Calculated properties

r2SCAN meta-GGA run on amorphous indium gallium zinc oxide with an atomic ratio of In:Ga:Zn = 3:1:1, In atom (bonded to 6 O; 3.49 Å from the defect) at an O vacancy holding one H (charge +1; as H on metal; the missing O was bonded to 1 In and 2 Ga; nearest metals Ga at 1.9 Å, Ga at 2.2 Å, In at 2.8 Å, In at 3.4 Å and In at 3.5 Å) (remark: such values missed their lab check, which had only other elements; a learned potential made the glass) finished: ¹¹⁵In nuclear quadrupole coupling constant (C_Q) = 162 MHz, quadrupolar asymmetry = 0.32
CCSD(T)//ωB97X-D3(BJ) run on the gas-phase ligand exchange ZrH2F2 + SiH4 → ZrH3F + SiH3F (remark: not checked against measurements) finished: 298 K reaction enthalpy = 118.9 kJ mol⁻¹
HSE06 on r2SCAN+rVV10 geometries run on rock-salt GaN co-doped with 12.5 at.% Mg and 12.5 at.% Ge (cation basis), stress-free, one quasi-random Ga36Mg6Ge6N48 cell (remark: the same calculation in r2SCAN+rVV10 missed its lab check) finished: total energy relative to the wurtzite structure = 764.7 meV per formula unit
rev-vdW-DF2 run on SiH2Cl2 adsorbed on Si-terminated IrSi(011) (axes b < a < c) precovered with 5.1 F per nm², 1.57 nm² cell (remark: it may split as it lands) finished: Bader net charge Q_ads = 0.15 e, change in work function due to adsorption = -0.35 eV, maximum harmonic vibrational wavenumber of the adsorbate = 2251 cm-1
PBEsol at r2SCAN's lattice run on 4H-carborundum, interstitial O atom paired with substitutional Al on the Si site, 4H polytype, charge +1, Cs symmetry, local vibrational mode: the highest of 4, mainly a stretch of C-O finished: harmonic vibrational wavenumber = 1246 cm-1
r2SCAN meta-GGA run on amorphous In-Ga-Zn oxide (In:Ga:Zn = 1:1:2), O atom (bonded to 2 Ga and 1 Zn; 3.56 Å from the defect) at an O vacancy with one H 4.8 Å away (charge -1; as H on metal; the missing O was bonded to 1 In and 2 Zn; the metals nearest to the vacant site are In at 1.4 Å, Zn at 2.0 Å, Zn at 2.5 Å, Zn at 3.1 Å and Zn at 3.3 Å) (remark: such values missed their lab check; a learned potential made the glass; metals trap two of the electrons, and in HSE06 such forms are almost never as stable as charge +1) finished: C_Q (e²qQ/h) of ¹⁷O = 4.96 MHz, quadrupolar asymmetry = 0.42
r2SCAN+rVV10 run on t-KNbO3(001) (space group P4mm) between TiN(001) electrodes in short circuit, 16 cation planes thick, ending in NbO2 below and KO above, rock-salt TiN strained to fit the film, started as one domain, polarized away from the top interface, planes counted from the interface that the polarization points away from (remark: not checked against measurements; the electrode is strained by up to 6.0%) finished: out-of-plane component of the cation–anion relative polar displacement for cation layer 13 = 0.07 Å, out-of-plane component of the cation–anion relative polar displacement for cation layer 14 = 0.09 Å, out-of-plane component of the cation–anion relative polar displacement for cation layer 15 = 0.02 Å, out-of-plane component of the cation–anion relative polar displacement for cation layer 16 = 0.00 Å
r2SCAN meta-GGA run on amorphous Ga2O3, Ga atom (with a share of the trapped electrons; neighbours O at 1.89, 1.90 and 1.90 Å; nearest metal Ga at 2.44 Å; 3.6 Å from the defect) at interstitial H (charge -1; as a hydroxyl; nearest metals Ga at 2.4 Å, Ga at 2.5 Å, Ga at 2.6 Å, Ga at 2.6 Å and Ga at 2.9 Å) (remark: such values missed their lab check; a learned potential made the glass; metals trap two of the electrons; includes a lasting rearrangement of the glass) finished: NQCC C_Q for Ga-71 = -27.6 MHz, quadrupolar asymmetry = 0.38
ωB97M-V/SMD//B3LYP-D4 run on rupture of the Si-N bond of Si(NH2)(OH)2-NH2 (cluster model of silicon nitride) in aqueous solution by the anion HO2⁻ with its O-O bond kept, 3 further explicit waters, etchant at 1 mol/L, associative path (remark: this method missed its lab check) finished: Gibbs free energy of the product complex relative to the separated reactants at 25 °C = -31.4 kJ mol⁻¹
DFT (PBEsol) run on cubic molybdenum (Mo) (Im-3m), solute element Zn at the (110)-oriented free surface, unreconstructed, with the step along [1-11], on the vicinal (5 4 -1) surface with terraces 11.5 Å wide, one Zn per 8.1 Å of step, with Zn attached to the step as an adatom (remark: converged only to about 0.04 eV) finished: work function change relative to the clean surface = 0.01 eV
HSE06 hybrid DFT run on wurtzite aluminium nitride, interstitial H atom paired with substitutional Hf on the Al site, charge +1, spin 1/2, about Cs symmetry, nucleus: Al with 4 N at 1.88 to 1.90 Å, 3.91 Å from the atom with the most spin, mean of 2 alike (remark: this charge is never the stable one) finished: N↑ − N↓ in the atom's Voronoi cell = 0.013 electrons, local s-channel spin population (PAW-sphere projection) = 0.003 electrons, p-orbital spin population in the atom's PAW sphere = 0.007 electrons, d-projected spin magnetization within the atom's PAW sphere = 0.002 electrons
HSE06 on r2SCAN geometries run on amorphous Ga-Zn oxide (Ga:Zn = 1:2), Zn atom (bonded to 4 O; 2.45 Å from the defect) at interstitial H (charge -1; as a hydroxyl; nearest metals Ga at 2.3 Å, Zn at 2.4 Å, Ga at 2.6 Å, Ga at 2.7 Å and Zn at 2.8 Å) (remark: such values missed their lab check; a learned potential made the glass; it may ionize in a larger cell; metals trap two of the electrons, and in HSE06 such forms are almost never as stable as charge +1) finished: ⁶⁷Zn quadrupole coupling constant (C_Q) = -22.9 MHz
HSE06 on r2SCAN+rVV10 geometries run on rock-salt AlN co-doped with 4.17 at.% Mg and 4.17 at.% Ge (cation basis), stress-free, one quasi-random Al44Mg2Ge2N48 cell (remark: this method missed its lab check) finished: theoretical energy band gap (counting any defect levels) = 4.45 eV
ωB97M-V//ωB97X-D3(BJ) run on gas-phase dissociation NbCl5(NCMe)⁻ (in loosely held pieces) → NbCl4(NCMe) + Cl⁻, NCMe: acetonitrile (remark: not checked against measurements; the ion may have a lower form) finished: reaction energy for dissociation at 0 K = 2.20 eV
r2SCAN + T-matrix and Boltzmann transport run on B3 aluminium antimonide, substitutional Mn on the Al site, charge -1, 5 unpaired electrons, no free-carrier scattering, 1e20 defects/cm³ (remark: this method missed its lab check on dopants that give free carriers; the defect's scattering is probably a little low; leaves out scattering by the defect's spin or reorientation) finished: mean defect-induced phonon scattering rate at 0.5 THz = 0.043 ns⁻¹, mean defect-induced phonon scattering rate at 1 THz = 1.1 ns⁻¹, mean defect-induced phonon scattering rate at 1.5 THz = 38 ns⁻¹, mean defect-induced phonon scattering rate at 2 THz = 61 ns⁻¹, mean defect-induced phonon scattering rate at 3 THz = 36 ns⁻¹
transition-state theory with Eckart tunneling on PW6B95-D3(BJ)//ωB97X-D3(BJ) run on bimolecular oxidative-addition reaction between RhCl(PF3)(g) and H2S(g) producing RhH(SH)Cl(PF3)(g) (remark: the same calculation in ωB97M-V missed its lab check on rates; in ωB97M-V at 300 °C it's limited by collisions, so only an upper bound; part of the path wasn't followed, so the barrier may be higher; needs a change of spin, so may be far slower; another path, which needs no crossing of spins, may set the rate; overstated, as the saddle lies below the reactants; may be far slower at low pressure) finished: log10 of the high-pressure rate constant k_∞ (cm³ molecule⁻¹ s⁻¹) on the singlet potential energy surface at T = 100 °C = -9.4, log10 of the high-pressure rate constant k_∞ (cm³ molecule⁻¹ s⁻¹) on the singlet potential energy surface at T = 200 °C = -9.3, log10 of the high-pressure rate constant k_∞ (cm³ molecule⁻¹ s⁻¹) on the singlet potential energy surface at T = 300 °C = -9.3, log10 of the high-pressure rate constant k_∞ (cm³ molecule⁻¹ s⁻¹) on the singlet potential energy surface at T = 400 °C = -9.3
r2SCAN+rVV10 on rescaled r2SCAN geometries run on V (Im-3m), B trapped at a vacancy, B next to 14 V, including the vacancy's formation, B taken from B2H6 with release of H2 (remark: not checked against measurements; run without spin, though r2SCAN would give the crystal moments) finished: solution energy without ZPE correction = 0.33 eV, energy of solution corrected for zero-point vibrations using r2SCAN frequencies = -0.06 eV
HSE06 ΔSCF on r2SCAN+rVV10 geometries run on bare α-Al2O3(1-102), C atom (bonded to 2 O and C, and to O of the surface) of intact adsorbed acetic acid, coverage 0.82 per nm² (remark: not checked against measurements; at best metastable, as a reacted form is lower) finished: C 1s binding energy shift relative to C bonded to 2 O and C in gas-phase AcOH = -0.34 eV
RPBE//rev-vdW-DF2 run on CHC(O)CCHCO_ads on iridium (100) (remark: the same calculation in rev-vdW-DF2 missed its lab check) finished: formation energy relative to CH4(g), H2O(g) and H2(g) = 7.25 eV
harmonic transition-state theory on r2SCAN+rVV10//rev-vdW-DF2 run on reaction AlH3(N(CH3)3)* → AlH3* + N(CH3)3* on Al/Ir-terminated IrAl(110) precovered with 3.9 Al per nm², 1.02 nm² cell (remark: the same calculation in rev-vdW-DF2 missed its lab check on clean surfaces' barriers; the surface itself rearranges; the barrier may be far too high, as the path may not begin at the reactant's lowest pose; only an estimate, as no saddle converged; may be too fast, as any rise to the separated fragments isn't counted) finished: log10 k_f(200 °C) in s⁻¹ = 5.3, log10 k_f(300 °C) in s⁻¹ = 7.0, log10 k_f(400 °C) in s⁻¹ = 8.1
PBEsol ΔSCF on r2SCAN geometries run on h-boron nitride, substitutional O on the N site paired with substitutional C on the B site, at the measured lattice, charge 0, atom: B with 1 O at 1.39 Å and 2 N at 1.44 to 1.46 Å, 1.4 Å from the defect (remark: such values missed their lab check, which had only other elements) finished: B 1s core-level shift relative to the perfect crystal = 0.83 eV
r2SCAN meta-GGA run on amorphous indium gallium zinc oxide with an atomic ratio of In:Ga:Zn = 2:3:1, O atom (bonded to 1 In and 2 Ga; 2.60 Å from the defect) at interstitial H (charge -1; as a hydroxyl; nearest metals Ga at 2.1 Å, Ga at 2.3 Å, In at 2.4 Å, Zn at 2.7 Å and Zn at 3.2 Å) (remark: not checked against measurements; a learned potential made the glass; the structure isn't a minimum in HSE06; metals trap two of the electrons, and in HSE06 such forms are almost never as stable as charge +1; without the cell's charged background, about 0.2 eV higher per unit of positive charge; with the core hole its sign may differ) finished: O 1s BE shift (initial state only) vs. mean O BE of the defect-free film = 0.00 eV, O 1s BE shift (initial state only, same atom, defective minus pristine) = 0.14 eV
r2SCAN molecular dynamics run on (100) surface of aluminum, initially bare, with 9.4 fluorine atoms added per square nanometer, recoil ejection of F from the surface, kick along the outward normal to the F atom, which has 1 F-Al bond to the surface and is outermost, 1.27 nm² cell at 0 K, one trajectory after a recoil of 8.417 eV finished: potential energy gain after 6.05 fs = 1.70 eV, potential energy gain after 13.16 fs = 3.65 eV, potential energy gain after 20.34 fs = 4.91 eV, potential energy gain after 31.04 fs = 6.02 eV, potential energy gain after 44.13 fs = 6.52 eV
r2SCAN meta-GGA run on interstitial hydrogen near the 4H-SiC(0001)/Al2O3 interface, 5.1 Å into the 4H-SiC from interface 2, the C face, (000-1), of 4H-SiC against Al2O3, bonded to 1 C + 1 Si at charge +1, bonded to 3 Si at charge -1 (remark: one site in one model; a metastable level in HSE06; the same calculation in HSE06 missed its lab check) finished: thermodynamic transition level ε(+1/0) relative to the 4H-SiC valence band maximum = 1.76 eV, thermodynamic transition level ε(0/-1) relative to the 4H-SiC valence band maximum = 0.94 eV